{"formula": "S vacancy near the a-Al2O3/monolayer-MoS2 interface", "case": "z = 1.5 Å into the ML MoS2 from interface 2, site with 3 Mo nearest neighbours", "xc": "HSE06+D3(BJ)", "remark": "one site in one model; shallow levels aren't counted; a nearby site is lower; a lower state of another sort isn't counted; a broken-symmetry spin state", "stable charge with the Fermi level at the VBM of monolayer MoS2 [e]": 1, "stable charge with the Fermi level at the CBM of monolayer MoS2 [e]": -2}
{"formula": "Cl on S's site near the interface of amorphous HfO2 on monolayer MoS2", "case": "1.3 Å from interface 1 in monolayer MoS2", "xc": "r2SCAN+rVV10", "remark": "one site in one model; shallow levels aren't counted; includes a wider rearrangement of the stack; a broken-symmetry spin state; its depth differs with its charge", "stable charge with the Fermi level at the VBM of monolayer MoS2 [e]": 1, "stable charge with the Fermi level at the CBM of monolayer MoS2 [e]": -2}